Calculated properties

r²SCAN+rVV10 run on a free-standing (100) film of 7 cation layers cut from antipolar orthorhombic (Pbca) HfO2, indexed on a 10.0 × 5.2 × 5.0 Å cell, bare (remark: not checked against measurements) finished: abs. IP polar displacement, cations vs. anions, film center = 0.020 Å, abs. OOP polar displacement, cations vs. anions, film center = 0.001 Å
r²SCAN+rVV10 run on a free-standing (100) film of 7 cation layers cut from antipolar orthorhombic (Pbca) Hf0.5Zr0.5O2, indexed on a 10.0 × 5.2 × 5.1 Å cell, Hf and Zr in alternate planes, bare (remark: not checked against measurements) finished: abs. OOP polar displacement, cations vs. anions, film center = 0.001 Å